Relaxed structures from a DFT study of HNMe2 adsorbed on bare Au(111)

They can include metastable forms and reference structures, such as a clean host or a free molecule. Learned potentials proposed many of the starting structures, and made any amorphous part.

A slab (Au64C2H7N), relaxed in r2SCAN+rVV10 with the first 32 atoms held:
74
Lattice="11.5975 0 0 -5.7987 10.0437 0 0 0 28" pbc="T T F"
Au 0 1.674 5
Au 2.899 1.674 5
Au 5.799 1.674 5
Au 8.698 1.674 5
Au -1.45 4.185 5
Au 1.45 4.185 5
Au 4.349 4.185 5
Au 7.248 4.185 5
Au -2.899 6.696 5
Au 0 6.696 5
Au 2.899 6.696 5
Au 5.799 6.696 5
Au -4.349 9.207 5
Au -1.45 9.207 5
Au 1.45 9.207 5
Au 4.349 9.207 5
Au 1.45 0.837 7.367
Au 4.349 0.837 7.367
Au 7.248 0.837 7.367
Au 10.148 0.837 7.367
Au 0 3.348 7.367
Au 2.899 3.348 7.367
Au 5.799 3.348 7.367
Au 8.698 3.348 7.367
Au -1.45 5.859 7.367
Au 1.45 5.859 7.367
Au 4.349 5.859 7.367
Au 7.248 5.859 7.367
Au -2.899 8.37 7.367
Au 0 8.37 7.367
Au 2.899 8.37 7.367
Au 5.799 8.37 7.367
Au 2.846 0.033 9.711
Au 5.748 0.029 9.709
Au 8.642 0.03 9.719
Au 11.537 0.03 9.703
Au 1.392 2.543 9.718
Au 4.293 2.543 9.719
Au 7.196 2.539 9.708
Au 10.09 2.541 9.706
Au -0.054 5.055 9.711
Au 2.843 5.055 9.719
Au 5.739 5.053 9.711
Au -1.519 7.557 9.748
Au 1.397 7.567 9.708
Au 4.296 7.567 9.709
Au 8.641 5.072 9.75
Au 7.21 7.553 9.754
Au -0.086 1.72 12.11
Au 2.817 1.728 12.108
Au 5.717 1.715 12.107
Au 8.617 1.716 12.104
Au -1.505 4.204 12.079
Au 1.374 4.228 12.111
Au 4.257 4.227 12.112
Au 7.14 4.2 12.075
Au -0.048 6.737 12.088
Au 2.819 6.745 12.111
Au 5.683 6.734 12.097
Au -4.45 9.291 12.073
Au -1.516 9.279 12.085
Au 1.373 9.253 12.108
Au 4.263 9.254 12.106
Au -2.998 6.743 12.169
N -2.806 6.757 14.522
H -1.799 6.867 14.602
H -2.63 4.672 14.71
H -3.079 8.83 14.724
H 7.335 5.314 14.944
H 7.059 7.854 14.945
C 8.393 5.491 15.145
C -3.468 7.905 15.151
H -3.045 5.515 16.23
H -3.312 7.907 16.237

A slab (Au64C2H7N), relaxed in r2SCAN+rVV10 with the first 32 atoms held:
74
Lattice="11.5975 0 0 -5.7987 10.0437 0 0 0 28" pbc="T T F"
Au 0 1.674 5
Au 2.899 1.674 5
Au 5.799 1.674 5
Au 8.698 1.674 5
Au -1.45 4.185 5
Au 1.45 4.185 5
Au 4.349 4.185 5
Au 7.248 4.185 5
Au -2.899 6.696 5
Au 0 6.696 5
Au 2.899 6.696 5
Au 5.799 6.696 5
Au -4.349 9.207 5
Au -1.45 9.207 5
Au 1.45 9.207 5
Au 4.349 9.207 5
Au 1.45 0.837 7.367
Au 4.349 0.837 7.367
Au 7.248 0.837 7.367
Au 10.148 0.837 7.367
Au 0 3.348 7.367
Au 2.899 3.348 7.367
Au 5.799 3.348 7.367
Au 8.698 3.348 7.367
Au -1.45 5.859 7.367
Au 1.45 5.859 7.367
Au 4.349 5.859 7.367
Au 7.248 5.859 7.367
Au -2.899 8.37 7.367
Au 0 8.37 7.367
Au 2.899 8.37 7.367
Au 5.799 8.37 7.367
Au 2.843 0.033 9.719
Au 5.742 0.033 9.718
Au 8.642 0.035 9.722
Au 11.542 0.028 9.712
Au 1.397 2.545 9.712
Au 4.292 2.544 9.717
Au 7.192 2.544 9.72
Au 10.091 2.544 9.729
Au -0.059 5.053 9.721
Au 2.844 5.057 9.716
Au 5.741 5.055 9.715
Au 8.641 5.054 9.72
Au -1.507 7.565 9.718
Au 1.393 7.566 9.716
Au 4.291 7.564 9.716
Au 7.191 7.565 9.717
Au -0.057 1.706 12.085
Au 2.823 1.721 12.11
Au 5.706 1.721 12.105
Au 8.601 1.728 12.103
Au -1.545 4.241 12.102
Au 1.372 4.23 12.098
Au 4.264 4.235 12.106
Au 7.152 4.241 12.104
Au -0.081 6.745 12.101
Au 2.816 6.744 12.104
Au 5.712 6.745 12.106
Au -2.986 6.752 12.105
Au -4.429 9.249 12.11
Au -1.531 9.254 12.106
Au 1.366 9.252 12.102
Au 4.27 9.252 12.099
H 8.958 1.739 14.392
H -1.348 3.917 14.383
H -0.142 1.725 14.758
C 9.51 1.489 15.338
C -0.847 3.558 15.323
H 0.161 3.975 15.33
H 9.616 0.405 15.374
N -0.805 2.127 15.416
H 8.876 1.819 16.164
H -1.418 3.973 16.157

A slab (Au64C2H7N), relaxed in rev-vdW-DF2 with the first 32 atoms held:
74
Lattice="11.688 0 0 -5.844 10.1221 0 0 0 28.2184" pbc="T T F"
Au 0 1.687 5.039
Au 2.922 1.687 5.039
Au 5.844 1.687 5.039
Au 8.766 1.687 5.039
Au -1.461 4.218 5.039
Au 1.461 4.218 5.039
Au 4.383 4.218 5.039
Au 7.305 4.218 5.039
Au -2.922 6.748 5.039
Au 0 6.748 5.039
Au 2.922 6.748 5.039
Au 5.844 6.748 5.039
Au -4.383 9.279 5.039
Au -1.461 9.279 5.039
Au 1.461 9.279 5.039
Au 4.383 9.279 5.039
Au 1.461 0.844 7.425
Au 4.383 0.844 7.425
Au 7.304 0.844 7.425
Au 10.227 0.844 7.425
Au 0 3.374 7.425
Au 2.922 3.374 7.425
Au 5.844 3.374 7.425
Au 8.766 3.374 7.425
Au -1.461 5.905 7.425
Au 1.461 5.905 7.425
Au 4.383 5.905 7.425
Au 7.304 5.905 7.425
Au -2.922 8.435 7.425
Au 0 8.435 7.425
Au 2.922 8.435 7.425
Au 5.844 8.435 7.425
Au 2.871 0.032 9.785
Au 5.793 0.028 9.786
Au 8.708 0.029 9.794
Au 11.627 0.028 9.778
Au 1.404 2.561 9.793
Au 4.328 2.562 9.795
Au 7.253 2.559 9.785
Au 10.169 2.558 9.78
Au -0.053 5.094 9.785
Au 2.866 5.093 9.794
Au 5.785 5.09 9.786
Au 8.707 5.113 9.827
Au -1.533 7.614 9.825
Au 1.406 7.625 9.784
Au 4.328 7.625 9.783
Au 7.266 7.611 9.829
Au -0.084 1.73 12.201
Au 2.842 1.739 12.201
Au 5.763 1.726 12.2
Au 8.685 1.726 12.197
Au -1.515 4.231 12.162
Au 7.198 4.232 12.176
Au 1.387 4.259 12.202
Au 4.292 4.257 12.204
Au -0.052 6.787 12.181
Au 2.838 6.795 12.202
Au 5.726 6.782 12.181
Au -1.53 9.345 12.182
Au 1.383 9.322 12.202
Au 4.299 9.323 12.196
Au -4.477 9.362 12.16
Au -3.02 6.784 12.276
N -2.874 6.844 14.659
H -1.948 7.276 14.74
H -2.032 4.915 14.84
H -3.813 8.726 14.85
H 7.892 4.998 15.078
H 6.808 7.318 15.085
C -2.844 5.51 15.281
C -3.877 7.719 15.286
H -2.698 5.581 16.374
H -3.727 7.78 16.38

A slab (Au64C2H7N), relaxed in vdW-DF2 with the first 32 atoms held:
74
Lattice="12.3119 0 0 -6.1559 10.6624 0 0 0 29.7248" pbc="T T F"
Au 0 1.777 5.308
Au 3.078 1.777 5.308
Au 6.156 1.777 5.308
Au 9.234 1.777 5.308
Au -1.539 4.443 5.308
Au 1.539 4.443 5.308
Au 4.617 4.443 5.308
Au 7.694 4.443 5.308
Au -3.078 7.109 5.308
Au 0 7.109 5.308
Au 3.078 7.109 5.308
Au 6.156 7.109 5.308
Au -4.617 9.774 5.308
Au -1.539 9.774 5.308
Au 1.539 9.774 5.308
Au 4.617 9.774 5.308
Au 1.539 0.889 7.821
Au 4.617 0.889 7.821
Au 7.694 0.889 7.821
Au 10.773 0.889 7.821
Au 0 3.554 7.821
Au 3.078 3.554 7.821
Au 6.156 3.554 7.821
Au 9.234 3.554 7.821
Au -1.539 6.22 7.821
Au 1.539 6.22 7.821
Au 4.617 6.22 7.821
Au 7.694 6.22 7.821
Au -3.078 8.886 7.821
Au 0 8.886 7.821
Au 3.078 8.886 7.821
Au 6.156 8.886 7.821
Au 3.029 0.036 10.296
Au 6.11 0.028 10.299
Au 9.175 0.031 10.322
Au 12.243 0.032 10.285
Au 1.478 2.701 10.313
Au 4.56 2.698 10.316
Au 7.646 2.693 10.3
Au 10.712 2.691 10.288
Au -0.053 5.371 10.293
Au 3.016 5.366 10.315
Au 6.087 5.358 10.296
Au 1.486 8.037 10.296
Au 4.554 8.038 10.293
Au 9.167 5.391 10.378
Au -1.619 8.021 10.37
Au 7.649 8.017 10.373
Au -1.56 4.436 12.803
Au 7.54 4.433 12.837
Au 5.973 7.133 12.836
Au -0.035 7.155 12.836
Au -4.727 9.914 12.806
Au -1.605 9.868 12.836
Au -0.094 1.826 12.896
Au 2.992 1.85 12.878
Au 6.071 1.811 12.872
Au 9.15 1.825 12.877
Au 1.468 4.492 12.89
Au 4.494 4.481 12.887
Au -3.228 7.134 12.905
Au 2.977 7.172 12.9
Au 1.465 9.828 12.886
Au 4.528 9.827 12.885
N -3.059 7.24 15.41
H -2.2 7.783 15.48
H -1.981 5.427 15.597
H -4.23 8.993 15.602
H 8.585 5.288 15.861
H 7.202 7.477 15.855
C -2.849 5.91 16.045
C -4.171 7.999 16.045
H -2.698 6.005 17.127
H -4.024 8.089 17.128
